DFT results

compound, symmetry, theory, mean intraband plasma frequency at the r2SCAN level [eV]
Sb2Te5, R-3m, "r²SCAN, from the Fermi surface", 8.27
hexagonal Sb2Te, P-3m1, "r²SCAN, from the Fermi surface", 1.38